Computed values

WC gives NbV3C4 (Pm-3m) an electronic DOS in a window of about ±0.2 eV centered on the Fermi energy of 0.541 states/eV per atom.
AM05 predicts that rhombohedral Mo₂Ti₃Mn (R3̄m) has an electronic DOS in a window of about ±0.2 eV centered on the Fermi energy of 1.021 states/eV per atom.
DFT (PBEsol) predicts that monoclinic Zr₂LiS₄ (P2/m) has an electronic DOS in a window of about ±0.2 eV centered on the Fermi energy of 0.322 states/eV per atom.
DFT (PBEsol) predicts that hexagonal La₂Ni₃Ge (P6̄m2) (ε_biax = -0.5% in the (0001) plane) has an electronic DOS in a window of about ±0.2 eV centered on the Fermi energy of 0.683 states/eV per atom, an energy difference ΔE with respect to the unstrained lattice of 0.518 meV per atom and an average in-plane stress (tensile positive) of -0.916 GPa.
r2SCAN-L predicts that trigonal Zr₂S (P3̄m1) has an electronic DOS in a window of about ±0.2 eV centered on the Fermi energy of 0.368 states/eV per atom and an average electron speed at the Fermi level of 3.725 10⁵ m/s.
r2SCAN+D4 predicts that tetragonal Ag₅Cu₃ (P4/mmm) (uniaxially strained by -1.5% along [110]) has an electronic DOS in a window of about ±0.2 eV centered on the Fermi energy of 0.258 states/eV per atom, an energy difference ΔE with respect to the unstrained lattice of 0.442 meV per atom and an applied uniaxial stress (σ > 0 for tension) of -0.946 GPa.
WC gives orthorhombic Mo₅Ir (Cmmm) an electronic DOS in a window of about ±0.2 eV centered on the Fermi energy of 1.156 states/eV per atom.
revTPSS predicts that Mg4PdSn (I422) has an electronic DOS in a window of about ±0.2 eV centered on the Fermi energy of 0.434 states/eV per atom.
WC+SOC predicts that tetragonal ordered PdIn₀.₅Ga₀.₅ (P4/mmm) has an electronic DOS in a window of about ±0.2 eV centered on the Fermi energy of 0.391 states/eV per atom and an average electron speed at the Fermi level of 7.361 10⁵ m/s.
hybrid DFT (HSE06) gives orthorhombic Ag₃Pt₅ (Amm2) (remark: doubtful) an electronic DOS in a window of about ±0.2 eV centered on the Fermi energy of 0.426 states/eV per atom.
hybrid DFT (HSE06) gives Ba2Cd2Au4ZnCu (C222) (on the lattice of Ba2Cd2Au4ZnAg) (remark: doubtful) an electronic DOS in a window of about ±0.2 eV centered on the Fermi energy of 0.322 states/eV per atom.
optB88-vdW predicts that orthorhombic Y₂Pd₄SnSi₃ (Amm2) has an electronic DOS in a window of about ±0.2 eV centered on the Fermi energy of 0.449 states/eV per atom.
SOGGA11 gives orthorhombic ordered RhCd₀.₅Hg₁.₅ (Cmmm) (+3% axial strain along [010] at fixed cross-section) an electronic DOS in a window of about ±0.2 eV centered on the Fermi energy of 0.426 states/eV per atom, an energy difference ΔE with respect to the unstrained lattice of 4.634 meV per atom and an applied uniaxial stress (σ > 0 for tension) of 3.405 GPa.
hybrid DFT (HSE06) gives TaTiPd2Cu2Al2 (P-4m2) an electronic DOS in a window of about ±0.2 eV centered on the Fermi energy of 0.204 states/eV per atom.
r2SCAN+rVV10 predicts that rhombohedral La₂CoSn (R3m) (remark: doubtful: the average over energy may be far from the value at the Fermi level itself, and can even change the other way) has an electronic DOS in a window of about ±0.2 eV centered on the Fermi energy of 0.869 states/eV per atom.
DFT (r2SCAN) predicts that hexagonal MgAgZn (P6̄m2) has an electronic DOS in a window of about ±0.2 eV centered on the Fermi energy of 0.264 states/eV per atom and an average electron speed at the Fermi level of 11.06 10⁵ m/s.
r2SCAN+rVV10 predicts that tetragonal Ti₄Ir (I4/m) has an electronic DOS in a window of about ±0.2 eV centered on the Fermi energy of 1.215 states/eV per atom.
hybrid DFT (HSE06) gives MgAu3B (Pm-3m) an electronic DOS in a window of about ±0.2 eV centered on the Fermi energy of 0.226 states/eV per atom.
optB88-vdW gives tetragonal YCo₂Si₂ (I4/mmm) (lattice fixed to that of YAu₂Si₂) an electronic DOS in a window of about ±0.2 eV centered on the Fermi energy of 0.675 states/eV per atom, a degree of spin polarisation around E_F of 15.02 % and a maximum local spin moment of 0.603 μ_B.
SOGGA predicts that Ta2NiIrPt2Zn2 (C222) (+0.8% biaxial strain in the (001) plane) has an electronic DOS in a window of about ±0.2 eV centered on the Fermi energy of 0.603 states/eV per atom, an energy difference ΔE with respect to the unstrained lattice of 2.503 meV per atom and an average in-plane stress (tensile positive) of 3.575 GPa.
r2SCAN+SOC gives τ-MnAl (P4/mmm) (uniaxially strained by +1% along [100]) an electronic DOS in a window of about ±0.2 eV centered on the Fermi energy of 0.520 states/eV per atom, a maximum local spin moment of 2.830 μ_B and a maximum absolute m_orb over all atomic sites of 0.013 μ_B. Experimentally, unstrained MnAl (τ, P4/mmm) has an ordered moment of 1.94 μB (for Mn).
r2SCAN+SOC gives hexagonal ordered W₀.₆Mo₀.₄C (P6̄m2) an electronic DOS in a window of about ±0.2 eV centered on the Fermi energy of 0.164 states/eV per atom.
hybrid DFT (HSE06) gives cubic MgGa₃O (Pm3̄m) an electronic DOS in a window of about ±0.2 eV centered on the Fermi energy of 0.294 states/eV per atom.
WC gives rhombohedral CuAgSn (R3̄m) an electronic DOS in a window of about ±0.2 eV centered on the Fermi energy of 0.316 states/eV per atom.